DFT results

Task: estimate the r2SCAN+rVV10 result for a C atom (in C5HF6O2; bonded to 3 F and C; C-F 1.32 to 1.41 Å, C-C 1.56 Å) of reacted hexafluoroacetylacetone (enol) (split into C5HF6O2 (on Hf and O) and H (on O)) on bare monoclinic HfO2(001) (coverage 0.95 per nm²) (remark: the surface is metastable, as it has a lower form; other products may be lower).
Answer: height above the adsorbate-free surface's top heavy atom 1.7 Å